DFT results

CaMgGe (Pnma), As incorporated on the Ge sublattice by HSE (remark: further charges may be stable) → (+1/0) charge transition level above the VBM 0.28 eV, (+1/0) charge transition level below the CBM 0.01 eV
CoNbO₄ (C2/m), Co vacancy by HSE → (+1/0) charge transition level above the VBM 0.06 eV, (+1/0) charge transition level below the CBM 3.31 eV, (0/-2) charge transition level above the VBM 1.34 eV, (0/-2) charge transition level below the CBM 2.03 eV, (-2/-3) charge transition level above the VBM 1.67 eV, (-2/-3) charge transition level below the CBM 1.69 eV
wurtzite ZnO (P6₃mc), Ga-vacancy pair (Ga_Zn–V_O) by HSE → (+3/+1) charge transition level above the VBM 1.26 eV, (+3/+1) charge transition level below the CBM 1.27 eV
sinoite (Si₂N₂O), F-vacancy pair (F_O–V_O) by HSE (remark: at or just beyond a band edge in HSE06) → (-2/-3) charge transition level above the VBM 6.70 eV, (-2/-3) charge transition level below the CBM -0.09 eV